Calculated properties

DFT (r2SCAN) predicts that a neutral missing Nb atom (VNb) in tetragonal intermetallic Nb3Au2 (I4/mmm) (site 4e at 0 0 0.4, Nb-rich) has a formation energy without structural relaxation of 2.93 eV.
r2SCAN+rVV10 with HSE06 band edges predicts that a N substitutional on O (NO) in orthorhombic ScOCl (scandium oxychloride) (Pmmn) (in the growth that favours it most) has a formation energy at the VBM for charge state +2 of 0.01 eV.
DFT (r2SCAN) predicts that the 197Au Mössbauer spectrum of Pd2Ag2AuIn2 (C2/m) has a Mössbauer quadrupole splitting of gold of -1.74 mm/s, an EFG tensor eigenvalue V_zz for Au of -16.3 ×10²¹ V/m² and a η_Q(Au) of 0.19.
hybrid DFT (HSE06) gives an As substitutional on Ge (AsGe) in monoclinic Cs2RbGe2Br7 (C2/m) (remark: further charges may be stable) a transition level (+/−) above E_v of 0.96 eV and a transition level (+/−) below E_c of 0.81 eV.
r2SCAN+rVV10 gives orthorhombic ZrGeSeS3 (Cmc2_1) an RMS atomic displacement (Se, a axis, 298 K) of 0.088 Å, a square root of the b-axis mean-square displacement of Se at 298 K of 0.098 Å, an rms displacement of Se along c at 298 K of 0.094 Å, an RMS atomic displacement (S, a axis, 298 K) of 0.093 Å, a square root of the b-axis mean-square displacement of S at 298 K of 0.111 Å and an rms displacement of S along c at 298 K of 0.109 Å.
r2SCAN+U predicts that RbVO(PO4) (P212121) (at 600 K) has a percentage contribution of four-phonon processes to the scattering of heat-carrying phonons of 13 and a coherence contribution to lattice thermal conductivity in percent of 43.
r2SCAN + spin-orbit coupling predicts that orthorhombic titanium iron boride Ti2FeB2 (Cmmm) has an orbital contribution to the Fe magnetic moment with spins oriented along the c axis of 0.024 Bohr magnetons and a Fe orbital moment for magnetization along the a axis of 0.026 Bohr magnetons.
DFT (r2SCAN) gives tetragonal intermetallic Sc5IrZn4 (P4/mmm) an EFG tensor eigenvalue V_zz for Ir of -7.48 ×10²¹ V/m², a η_Q(Ir) of 0.00, a size of the Ir NMR quadrupolar coupling C_Q of 148 MHz and a position of the highest-frequency peak in the iridium NQR spectrum of 73.8 MHz.
HSE06 + spin-orbit coupling predicts that n-type carriers in tetragonal ordered PbZr0.5Ti0.5O3 (I4mm) has a (PF/τ)_max (300 K) of 6.6 ×10¹⁰ W/(m K² s), a (PF/τ)_max (600 K) of 21 ×10¹⁰ W/(m K² s) and a (PF/τ)_max (900 K) of 37 ×10¹⁰ W/(m K² s).
DFT (r2SCAN) predicts that tetragonal intermetallic V2CrFe (P4/mmm) has a spin-wave stiffness constant D of 9120 meV Å² and an exchange stiffness parameter of 42 pJ/m.
HSE06 + spin-orbit coupling gives valence-band holes in hexagonal lanthanum copper oxide LaCuO2 (P6_3/mmc) a (PF/τ)_max (300 K) of 30 ×10¹⁰ W/(m K² s), a (PF/τ)_max (600 K) of 50 ×10¹⁰ W/(m K² s) and a (PF/τ)_max (900 K) of 61 ×10¹⁰ W/(m K² s).
r2SCAN with HSE06 band edges gives a native Sc interstitial (Sc_i) in triclinic scandium niobium oxide Sc11Nb3O24 (P1) (in the growth that favours it most) (remark: further charges may be stable) a formation energy at the VBM for charge state +1 of 0.59 eV.